{"formula": "lithium hexafluoroplatinate(IV) (Li2PtF6)", "sg": "P4_2/mnm", "case": "(100) surface, 7.0 Å slab", "xc": "HISS", "remark": "doubtful: it includes the strain energy of another functional's geometry", "surface energy [J/m²]": 1.32}